DFT results

PBEsol run on ordered ZrS₁.₅Se₀.₅, 2D slab finished: calculated band gap Eg = 0.67 eV